Simulation summary

We ran r²SCAN+rVV10 on La₆P₅Te (C2/m) and found that its nearest-neighbour La–P distance is 2.92 Å and its nearest-neighbour La–Te distance is 3.19 Å.
When LaRhIr₂Ga₄ (R-3m) is calculated with r2SCAN, the number of 5d electrons per lanthanum atom in filled states is 2.1, the E_F-referenced center of mass of the occupied La 5d partial DOS is -2.12 eV, the number of 4f electrons per lanthanum atom in filled states is 0.1, the E_F-referenced center of mass of the occupied La 4f partial DOS is -1.54 eV, the number of 4d electrons per rhodium atom in filled states is 8.4 and the E_F-referenced center of mass of the occupied Rh 4d partial DOS is -2.90 eV.